[DFT-HSE06] hexagonal YC2 (P6/mmm, #191): formation enthalpy = 0.79 eV atom⁻¹ [expt.: YC2 (tetragonal, I4/mmm): formation enthalpy -113 kJ/mol (298 K)]
[DFT-PBEsol] cubic SbRh3 (Pm-3m, #221): formation enthalpy = -0.26 eV atom⁻¹
[BEEF-vdW] tetragonal ScPt2Cd (I-4m2, #119): formation enthalpy = -0.79 eV atom⁻¹
[PET-OMAD-S (machine-learned potential)] orthorhombic In3P2As (Pmn21, #31): formation enthalpy = -0.20 eV atom⁻¹
[mBEEF] CaAg5 (F-43m): formation enthalpy = -0.21 eV atom⁻¹
[DFT-PBEsol] orthorhombic BaCuO2 (Cmcm, #63): formation enthalpy = -1.72 eV atom⁻¹
[DFT-r2SCAN] tetragonal TaCo2Ni (P4/mmm, #123): formation enthalpy = -0.19 eV atom⁻¹
[DFT (LDA)] Cd3Mg2Te5 (Imm2): formation enthalpy = -0.55 eV atom⁻¹
[rVV10] hexagonal MnSe2 (P63/mmc, #194) (remark: not the ground state; doubtful: it relaxed to a cell whose proportions differ from the given one's by over 8%): formation enthalpy = -0.29 eV atom⁻¹ [expt.: MnSe2 (Pa-3): formation enthalpy -40 kcal/mol]
[DFT-HSE06] MgCdS2 (I-42d): formation enthalpy = -1.18 eV atom⁻¹
[r2SCAN+rVV10] monoclinic Cd2PbO4 (C2/m, #12): formation enthalpy = -1.16 eV atom⁻¹
[DFT-PBEsol] Ta5TiN6 (Imm2): formation enthalpy = -1.41 eV atom⁻¹
[DFT-HSE06] V5RhGa2 (P-4m2) (remark: doubtful: it includes the strain energy of another functional's geometry): formation enthalpy = -0.45 eV atom⁻¹
[PET-OMat-S (machine-learned potential)] NaAlSeS (C2): formation enthalpy = -1.12 eV atom⁻¹
[r2SCAN+D4] orthorhombic In2AlBN4 (Amm2, #38) (remark: doubtful: it includes the strain energy of another functional's geometry): formation enthalpy = -0.48 eV atom⁻¹
[r2SCAN+rVV10] trigonal In2ZrF6 (P-3m1, #164): formation enthalpy = -3.04 eV atom⁻¹
[DFT-r2SCAN] tetragonal Ga7PAs6 (I-4m2, #119): formation enthalpy = -0.46 eV atom⁻¹
[DFT-HSE06] AgIn (Amm2): formation enthalpy = 0.00 eV atom⁻¹
[DFT-r2SCAN] K2OsO2Br4 (I4/mmm): formation enthalpy = -1.33 eV atom⁻¹
[DFT-r2SCAN] NbSi5Mo2Ru4 (I4/mmm): formation enthalpy = -0.42 eV atom⁻¹
[RPA@r2SCAN] rhombohedral YSnN2 (R-3m, #166): formation enthalpy = -0.51 eV atom⁻¹
[DFT-PBEsol] orthorhombic FrNiH (Cmcm, #63): formation enthalpy = 0.11 eV atom⁻¹
[DFT-PBEsol] monoclinic AlGa3GeO8 (Cm, #8): formation enthalpy = -2.12 eV atom⁻¹
[DFT-r2SCAN] AgCNS (Pnnm): formation enthalpy = 0.17 eV atom⁻¹ [expt.: AgCNS (C2/c): formation enthalpy 21.9 kcal/mol (calorimetry)]